Li2O in P4_2/mnm, no. 136 (biaxially strained by +3% in the (001) plane) was studied in DFT-PBEsol, where its lattice constant a equals 4.417 Å, its lattice constant c equals 3.031 Å, its density equals 1.678 g/cm³, its mean distance to the nearest neighbour equals 1.919 Å, its shortest distance from O to its first shell of neighbours equals 1.919 Å and its longest distance from O to its first shell of neighbours equals 1.945 Å. Experiment gives unstrained Li2O (cubic, Fm-3m) a density of 2.02 g/cm³ (298 K).

O8SiTi2Zr in Cmmm, no. 65 was studied in DFT-PBEsol (remark: without LO-TO splitting), where its top optical phonon equals 817 cm⁻¹.